Calculated properties

With r2SCAN+rVV10, we obtain for Pm-3m HoMg(110) on F-43m AlSb(110) a shortest distance across the interface of 2.79 angstrom and a potential step due to the interface dipole of -0.54 eV.